Simulation summary

| crystal | case | method | remark | result |
|---|---|---|---|---|
| pristine ruthenium (0001) substrate | surface Ru atom (bonded to 9 Ru, and to Al of the adsorbate; level with the adsorbate-free surface's top heavy atom) beside intact adsorbed AlCl3, surface coverage 0.99 nm⁻² | RPBE ΔSCF on r²SCAN+rVV10 geometries | its lab check passed, but had no case like this; at best metastable, as a reacted form is lower | Ru 3d5/2 XPS peak position on a Fermi-referenced binding-energy scale calibrated with one measured line 279.54 eV; ruthenium 3d5/2 core-electron binding energy shift (ΔCEBE) from the same level in the substrate -0.46 eV |
| RuAl(110) (clean surface) | surface Ru atom (bonded to 6 Al and 4 Ru, and to N of the adsorbate; 0.3 Å above the adsorbate-free surface's top heavy atom; one of 2 alike) beside intact adsorbed Ta(NMe2)5, surface coverage 1.00 nm⁻² | PBEsol ΔSCF on r²SCAN+rVV10 geometries | its lab check passed, but had no case like this; its calibration, in a metal, may not carry over; at best metastable, as a reacted form is lower | Ru 3d5/2 XPS peak position on a Fermi-referenced binding-energy scale calibrated with one measured line 279.02 eV |